Computed values

| Compound | Symmetry | Functional | Remark | Enthalpy of formation [eV/atom] |
|---|---|---|---|---|
| RuFe | R-3m | MS2 | not the ground state; doubtful: it includes the strain energy of another functional's geometry | 0.17 |
| ordered Li2HgSi0.5Ge0.5O4 | Pm | MACE-MPA-0 (machine-learned potential) | - | -1.90 |